{"formula": "RuAl3Ta4", "sg": "Im-3m, #229", "xc": "r²SCAN", "remark": "doubtful: the cell is unstable against strain in DFT", "elastic constant C11 [GPa]": 115.5, "elastic constant C12 [GPa]": 224.6, "elastic constant C44 [GPa]": 39.98}
{"formula": "ordered Si2.5Ge0.5C2", "sg": "R3m, #160", "xc": "PBE", "volume [Å³/atom]": 12}
{"formula": "Ge5Si", "sg": "Imm2, #44", "case": "(001) in-plane biaxial strain of +1%", "xc": "r2SCAN0", "remark": "doubtful: the step to a band edge, which was taken from another method's bands, may not hold here", "calculated smallest direct gap [eV]": 1.892}
{"formula": "LaSm", "sg": "Pm-3m, #221", "xc": "SevenNet-0 (machine-learned potential)", "energy relative to the P4/mmm structure [meV/atom]": 42.26}
{"formula": "ordered SnPtS3.5Se0.5", "sg": "Cm, #8", "case": "under uniaxial strain of +3% in the [100] direction, other dimensions fixed", "xc": "optB88-vdW", "mean electron mass [m_e]": 0.58}
{"formula": "In2GaAlAs4", "sg": "P3m1", "xc": "PBE", "shear modulus (Hill average) [GPa]": 29.91, "Young's modulus (Hill average) [GPa]": 75.89, "elastic constant C11 [GPa]": 96.38, "elastic constant C12 [GPa]": 37.32, "elastic constant C13 [GPa]": 26.69, "elastic constant C33 [GPa]": 117.8}
{"formula": "ordered InP0.5As0.5", "sg": "R3m, #160", "case": "uniaxial strain ε = +2% along [11-20]", "xc": "PBEsol", "lattice constant c [Å]": 41.32, "density [g/cm³]": 5.155, "mean distance to the nearest neighbour [Å]": 2.578, "shortest distance from In to its first shell of neighbours [Å]": 2.549, "longest distance from In to its first shell of neighbours [Å]": 2.636, "mean transverse strain [%]": -0.571}
{"formula": "molybdic oxide-II", "sg": "P21/m, #11", "xc": "PBEsol", "remark": "doubtful: it includes the strain energy of another functional's geometry", "energy relative to the Cmcm structure [meV/atom]": -21.65}
{"formula": "tantalum(V) oxide", "sg": "Pmm2, #25", "case": "under uniaxial strain of +1% in the [001] direction, other dimensions fixed", "xc": "PET-OMat-S (machine-learned potential)", "energy relative to the unstrained cell [meV/atom]": 1.506, "uniaxial stress, positive in tension [GPa]": 3.744}
{"formula": "Zn4Ca3P4", "sg": "Immm, #71", "xc": "revPBE", "remark": "doubtful: it includes the strain energy of another functional's geometry", "energy of formation [eV/atom]": -0.6}
{"formula": "GeSi2", "sg": "I-4m2, #119", "case": "(001) in-plane biaxial strain of +0.5%", "xc": "PBEsol", "lowest optical phonon at the zone centre (negative if imaginary) [cm⁻¹]": 93.46}
{"formula": "cobalt dibromide", "case": "sheet", "xc": "LDA", "largest spin moment on one atom [μB]": 2.280}